We ran PBEsol at r2SCAN's lattice on B on Si's site next to interstitial F in diamond cubic Si (Fd-3m) (charge 0, C1 but nearly Cs symmetry, local vibrational mode: the highest of 4, mainly a stretch of Si-B) and found that its harmonic wavenumber (64-site cell, one k-point) is 669 cm-1. When the band of the bend of OH bonded to Si (mixed with the Si-O stretch of OH bonded to Si; the 3rd highest in wavenumber of 4 such; 2 modes per cell) on OH-terminated amorphous SiO2 (4.1 OH nm⁻²) (1.5 nm² cell) is calculated with DFT-PBEsol (remark: such values missed their lab check in r2SCAN+rVV10; one small patch, and a learned potential made the glass), the harmonic wavenumber (intensity-weighted mean) is 983 cm-1. We ran r2SCAN+rVV10 on the band of the scissor of NH2 bonded to Hf and Si (mixed with the scissor of NH2 bonded to Hf; 4 modes per cell) at the reacting site after the step N-HfCl3* + NH3 → N-HfCl2(NH2)* + HCl (earlier: HfCl4 binds at N-H and loses Cl as HCl) on β-Si3N4(0001) with 6.0 NH2 and 6.0 NH per nm² (1.5 nm² cell) (remark: such values missed their lab check in r2SCAN+rVV10; the product may have lower forms) and found that its harmonic wavenumber (intensity-weighted mean) is 1555 cm-1 and its harmonic wavenumber with D in place of H is 1150 cm-1. We ran HSE06 at r2SCAN's lattice on O on C's site next to O on C's site in 4H-SiC (P63mc) (4H polytype, charge 0, C1 symmetry, local vibrational mode: the 2nd highest of 2, in a phonon gap) (remark: its lab check passed, but had no case like this) and found that its harmonic wavenumber is 672 cm-1.